Simulation summary

At the DFT-HSE06 level, A15 V<sub>3</sub>Si shows a ΔH<sub>f</sub> of -0.54 eV/atom. When it is measured, the formation enthalpy is -154.9 kJ/mol (cubic).

At the HSE06+D3 level, CuAl2-type Mn<sub>2</sub>B shows a Mn spin moment of 3.47 μ_B and a B spin moment of 0.39 μ_B.